| Formula | Space group | System | Theory | Remark | Result | experiment |
|---|---|---|---|---|---|---|
| Cu2Si | P-62m | (10-11) surface | r2SCAN | - | E_surf 0.82 J m-2 | - |
| PrCu4Al | No. 187 | - | r2SCAN | - | mass density 7.31 g/cm3; formation energy ΔEcp relative to the most competing phases 71 meV/atom; density of states at the Fermi level 0.55 per eV per atom | - |
| W11Al4 | No. 2 | - | r2SCAN | - | mass density 15.12 g/cm3; formation energy ΔEcp relative to the most competing phases 121 meV/atom; E_coh 6.77 eV atom⁻¹; density of states at the Fermi level 0.51 per eV per atom | - |
| VMo7(P2O7)8 | No. 2 | - | r²SCAN+U | - | mass density 3.41 g/cm3; formation energy ΔEcp relative to the most competing phases 4 meV/atom | - |
| AcMgAgP2 | No. 156 | - | r2SCAN | - | shear modulus 42 GPa; modulus of elasticity 106 GPa | - |
| Ba4Sb2O | No. 107 | - | r²SCAN+rVV10 | - | bulk elastic modulus 37 GPa | - |
| tetragonal FeS | - | non-spin-polarized | r2SCAN | - | formation enthalpy -0.31 eV atom⁻¹ | FeS (α, P-62c): formation enthalpy = -95.06 kJ/mol (298.15 K) |
| YMn8Fe4 | No. 8 | (0 1 0) slab | r2SCAN | - | E_surf 1.81 J m-2 | - |
| Ga15AlTe8Se32 | No. 82 | - | HSEsol | - | formation enthalpy -0.52 eV atom⁻¹ | - |
| full-Heusler Ni2NbGa | - | (2 1 1) slab, non-spin-polarized | r2SCAN | - | E_surf 2.13 J m-2 | - |
| ThMoSn2 | Pnma | (101) surface | r²SCAN+rVV10 | - | E_surf 0.98 J m-2 | - |
| Zr4BN2 | No. 91 | - | r2SCAN | - | mass density 6.45 g/cm3; formation energy ΔEcp relative to the most competing phases 54 meV/atom; E_coh 6.85 eV atom⁻¹; density of states at the Fermi level 0.30 per eV per atom | - |
| Y3AgN | No. 74 | - | r2SCAN | - | formation enthalpy -0.92 eV atom⁻¹ | - |
| SrSm2O4 | Fd-3m | - | HSE06 | - | average volume per atom 17.8 A^3/atom | - |
| PrCu4Al8 | No. 139 | interstitial H atom | r2SCAN | 4f moments left out | binding energy Eb of one inserted H atom -0.66 eV; V(host + one H atom) − V(host) 1.6 Å³; change in total magnetic moment of the cell on adding one H atom 0.00 Bohr magnetons | - |
| ordered Mg0.75Hg0.25O | No. 221 | - | r2SCAN | - | mass density 6.29 g/cm3; formation energy ΔEcp relative to the most competing phases 274 meV/atom; E_coh 4.18 eV atom⁻¹ | - |
| Ag8In8Te7Se8Cl | No. 5 | - | PBEsol | - | formation enthalpy -0.28 eV atom⁻¹ | - |
| Rb2Pd3PtO6 | No. 166 | - | r2SCAN | - | average volume per atom 17.8 A^3/atom | - |
| Ba5Sb2O2 | No. 46 | - | DD-r²SCANH with spin-orbit coupling | - | minimum direct energy gap less the fundamental gap with the dielectric-dependent hybrid DD-r²SCANH 0.07 eV | - |
| CdS2O6F2 | No. 147 | - | HSE06 | - | computed bandgap 6.56 eV | - |
| Tb6AuSb5 | No. 12 | - | r2SCAN | - | shear modulus 31 GPa; modulus of elasticity 80 GPa | - |
| ZnMoO4 | No. 12 | (1 1 0) slab | r2SCAN | - | ionization potential (IP) 7.43 eV | - |
| SbS2 | C2/m | Sn on Sb's site | the study of a defect (r²SCAN+rVV10, against HSE06's band edges) | - | formation energy of the defect with the Fermi level at mid-gap, under growth conditions that favour it 0.38 eV | - |
| MgAl2Te4 | No. 82 | (1 0 2) slab | r2SCAN | - | E_surf 0.45 J m-2 | - |
| Hf4NbN4 | No. 87 | (3 1 0) slab | r2SCAN | on (310), with the saddle 0.28 eV below the gas | DFT-r2SCAN reaction barrier for NH3 dissociation starting from the free molecule and clean surface 0.00 eV | - |
| Ni6O7 | No. 148 | - | r2SCAN | - | bulk elastic modulus 176 GPa | - |
| chalcopyrite MgSnAs2 | - | (1 1 0) slab | band alignment in G0W0 (on r²SCAN's bands) | about 0.3 eV less on a face of like energy | ionisation potential of the most stable crystal face from one-shot GW 5.97 eV; depth of the G0W0 conduction band minimum below the vacuum level at the most stable surface 4.48 eV | - |
| Sc3Si | P42/n | (001) surface | r2SCAN | - | WF 2.96 eV | - |
| Mg17Al11Si | No. 8 | - | r2SCAN | - | average volume per atom 19.6 A^3/atom | - |
| ordered Mg0.2Zn0.8Se | No. 82 | - | r²SCAN+U, scaled to measurement | - | photoluminescence (PL) emission energy of divalent manganese from r2SCAN with a Hubbard U correction 2.26 eV | - |
| ZrTa5C5 | No. 12 | - | r2SCAN | - | bulk elastic modulus 286 GPa | - |
| pseudowollastonite-type BaGeO3 | C2/c | - | r²SCAN, from the elastic constants | - | longitudinal sound velocity vl (polycrystalline average) 4.69 km/s; vt (polycrystal) 2.53 km/s; Debye temperature θD calculated from elastic constants 317 K | - |